CaAuAg (Imma)
functional: MACE-MPA-0 (machine-learned potential)
lowest zone-centre optic mode frequency (negative when imaginary): 34.01 cm⁻¹

Ca₂AlN₄ (No. 139)
functional: SevenNet-0 (machine-learned potential)
lowest zone-centre optic mode frequency (negative when imaginary): 73.22 cm⁻¹